DFT results

When a neutral N vacancy in tetragonal Ti4NbN5 (space group I4/mmm, no. 139) (N-rich) is calculated with r²SCAN, the E_form is 1.66 eV. When a neutral Pt vacancy in tetragonal Li8BaPt4 (space group I4/mmm, no. 139) (Pt-rich) is calculated with r²SCAN, the E_form is 2.44 eV.